Q: What does DFT (r2SCAN) give for Bi2O2Se [I4/mmm]?
A: The calculated band gap is 0.84 eV.

Q: What does DFT-PBEsol give for a GaScY2N4(010) slab [Cm] (thickness t = 8.1 Å)?
A: The surface energy is 2.20 J/m².

Q: What does hybrid DFT (HSE06) give for a 2D sheet of rhombohedral Sb2Te3 [R-3m] (thickness 1 layer)?
A: The electron affinity is 4.18 eV.

Task: estimate the DFT-PBE result for a 2D sheet of ZrHf2Se2S3Te.
Answer: ionization energy 5.17 eV

Q: What does DFT-PBEsol give for an I-for-Te substitution in a sheet of WTe2 (in-plane strain εxx = εyy = +2%, 7.14% I)?
A: The height between the outermost atoms is 3.593 Å, the mean distance from the doped site to its 3 nearest neighbours is 2.760 Å and the change in area per atom is 0.000 %.

Q: What does DFT-PBE give for an ordered In0.5Ga0.5P(11-20) slab [P3m1] (thickness t = 6.1 Å)?
A: The ionization energy is 5.52 eV.

Experimentally, NbP2 (C2/m) has a density of 5.392 g/cm³ (X-ray).
Q: What does DFT (r2SCAN) give for NbP2 [C2/m]?
A: The lattice constant a is 8.865 Å, the lattice constant b is 3.292 Å, the lattice constant c is 7.548 Å, the density is 5.342 g/cm³, the mean distance to the nearest neighbour is 2.458 Å and the β of the conventional cell is 119.1 °.

Q: What does DFT-PBE give for CaCO3 [Pnma] (remark: doubtful)?
A: The hole mass (harmonic mean over directions) is 2.867 m_e.